{"compound": "cubic HfZrBa2O6", "space_group": "Fm-3m", "method": "GGA-PBEsol", "E_f [eV per atom]": -3.41}